Simulation summary

Crystal & Symmetry & Theory & Result \\
\hline
AlGaBeSe4 & I-4 & r2SCAN & distance between the nearest beryllium and selenium atoms 2.27 Å; distance between the nearest aluminum and selenium atoms 2.41 Å; distance between the nearest gallium and selenium atoms 2.41 Å \\
Pt4Tm3 & R-3 & r2SCAN & distance between the nearest thulium and platinum atoms 2.81 Å; nearest-neighbour Pt–Pt distance 2.82 Å \\
PaTh2S3 & P-3m1 & r2SCAN & distance between the nearest protactinium and sulfur atoms 2.77 Å; distance between the nearest thorium and sulfur atoms 2.85 Å \\
Zn3Pt2Sr3 & Cmcm & r2SCAN & distance between the nearest platinum and zinc atoms 2.57 Å; distance between the nearest strontium and zinc atoms 3.11 Å \\
Pa2Pt4BeSi3 & P-4m2 & r2SCAN & distance between the nearest platinum and silicon atoms 2.35 Å; distance between the nearest platinum and beryllium atoms 2.40 Å; distance between the nearest protactinium and beryllium atoms 3.13 Å \\
LiSrWF8 & I-4 & r2SCAN+U & distance between the nearest lithium and fluorine atoms 1.89 Å; distance between the nearest tungsten and fluorine atoms 1.97 Å; distance between the nearest strontium and fluorine atoms 2.45 Å \\
Rb3AuH4 & Pmmn & r2SCAN & distance between the nearest gold and hydrogen atoms 1.70 Å; distance between the nearest rubidium and hydrogen atoms 2.89 Å \\
Pt2SrB2C & I4/mmm & r2SCAN & distance between the nearest boron and carbon atoms 1.47 Å; distance between the nearest platinum and boron atoms 2.28 Å; distance between the nearest strontium and carbon atoms 2.77 Å \\
HfAu6Zn5 & P2/m & r2SCAN & distance between the nearest gold and zinc atoms 2.69 Å; distance between the nearest hafnium and gold atoms 2.82 Å \\
Zr4O & R-3 & r2SCAN & distance between the nearest zirconium and oxygen atoms 2.27 Å \\
CaAg3In2 & P63/mmc & r2SCAN & distance between the nearest silver and indium atoms 2.82 Å; distance between the nearest calcium and silver atoms 3.14 Å \\
C10H18Cl2O2 & P2_1 & r2SCAN+rVV10 & distance between the nearest hydrogen and oxygen atoms 0.98 Å; distance between the nearest carbon and hydrogen atoms 1.09 Å; distance between the nearest carbon and oxygen atoms 1.43 Å; nearest-neighbour C–C distance 1.52 Å; distance between the nearest carbon and chlorine atoms 1.80 Å \\
ScAcO2S & P4mm & r2SCAN & distance between the nearest scandium and oxygen atoms 2.11 Å; distance between the nearest scandium and sulfur atoms 2.50 Å; distance between the nearest actinium and oxygen atoms 2.51 Å \\
Ga3ZnBa3 & C2/m & r2SCAN & distance between the nearest zinc and gallium atoms 2.56 Å; nearest-neighbour Ga–Ga distance 2.74 Å; distance between the nearest barium and zinc atoms 3.41 Å; distance between the nearest barium and gallium atoms 3.43 Å \\
Al3NbZr4 & P4/mmm & r2SCAN & distance between the nearest zirconium and aluminum atoms 2.94 Å; distance between the nearest zirconium and niobium atoms 2.94 Å \\
CuTb3GeSe7 & P6_3 & r2SCAN & distance between the nearest copper and selenium atoms 2.34 Å; distance between the nearest germanium and selenium atoms 2.34 Å; distance between the nearest terbium and selenium atoms 2.86 Å \\
MgCrRh6 & P4/mmm & r2SCAN & distance between the nearest chromium and rhodium atoms 2.65 Å; nearest-neighbour Rh–Rh distance 2.65 Å; distance between the nearest magnesium and rhodium atoms 2.69 Å \\
PuLaK2O6 & Fm-3m & r2SCAN & distance between the nearest plutonium and oxygen atoms 2.00 Å; distance between the nearest lanthanum and oxygen atoms 2.37 Å; distance between the nearest potassium and oxygen atoms 3.10 Å \\
Gd3Lu5O12 & P1 & r2SCAN & distance between the nearest lutetium and oxygen atoms 2.19 Å; distance between the nearest gadolinium and oxygen atoms 2.25 Å \\
FrAs2Se4 & P-1 & r2SCAN+rVV10 & distance between the nearest arsenic and selenium atoms 2.38 Å; nearest-neighbour Se–Se distance 2.40 Å; distance between the nearest francium and selenium atoms 3.58 Å \\
InAgBaGe2 & I-4m2 & r2SCAN & nearest-neighbour Ge–Ge distance 2.53 Å; distance between the nearest silver and germanium atoms 2.80 Å; distance between the nearest indium and germanium atoms 2.80 Å; distance between the nearest barium and germanium atoms 3.57 Å \\
TiRaSi2O7 & P-1 & r2SCAN & distance between the nearest silicon and oxygen atoms 1.60 Å; distance between the nearest titanium and oxygen atoms 1.68 Å; distance between the nearest radium and oxygen atoms 2.91 Å \\
Sr2CsIO6 & R3 & r2SCAN & distance between the nearest iodine and oxygen atoms 1.89 Å; distance between the nearest strontium and oxygen atoms 2.41 Å; distance between the nearest cesium and oxygen atoms 2.80 Å \\
ordered CaZnGe0.5Si0.5 & P-6m2 & r2SCAN & distance between the nearest zinc and germanium atoms 2.44 Å; distance between the nearest zinc and silicon atoms 2.44 Å; distance between the nearest calcium and zinc atoms 3.19 Å \\
Ba3PdGa3 & Cmcm & r2SCAN & nearest-neighbour Ga–Ga distance 2.48 Å; distance between the nearest palladium and gallium atoms 2.74 Å; distance between the nearest barium and palladium atoms 3.08 Å; distance between the nearest barium and gallium atoms 3.41 Å \\
ZrSc3K3S8 & R-3m & r2SCAN & distance between the nearest zirconium and sulfur atoms 2.59 Å; distance between the nearest scandium and sulfur atoms 2.60 Å; distance between the nearest potassium and sulfur atoms 3.15 Å \\
CaTiN2 & Pna21 & r2SCAN & distance between the nearest titanium and nitrogen atoms 1.90 Å; distance between the nearest calcium and nitrogen atoms 2.32 Å \\
Cd2AcNaO4 & I4/mmm & r2SCAN & distance between the nearest sodium and oxygen atoms 2.37 Å; distance between the nearest cadmium and oxygen atoms 2.44 Å; distance between the nearest actinium and oxygen atoms 2.45 Å \\
TiInRb2Cl6 & P2_1/c & r2SCAN+U+rVV10 & distance between the nearest titanium and chlorine atoms 2.43 Å; distance between the nearest indium and chlorine atoms 3.01 Å; distance between the nearest rubidium and chlorine atoms 3.25 Å \\
NbAlBa4O8 & Cmmm & r2SCAN & distance between the nearest aluminum and oxygen atoms 1.93 Å; distance between the nearest niobium and oxygen atoms 2.00 Å; distance between the nearest barium and oxygen atoms 2.73 Å \\
K4ScPu3Te8 & R-3m & r2SCAN+rVV10 & distance between the nearest scandium and tellurium atoms 3.00 Å; distance between the nearest plutonium and tellurium atoms 3.14 Å; distance between the nearest potassium and tellurium atoms 3.46 Å \\
AgRh5La8 & I-4 & r2SCAN & distance between the nearest lanthanum and rhodium atoms 2.77 Å; distance between the nearest lanthanum and silver atoms 3.04 Å \\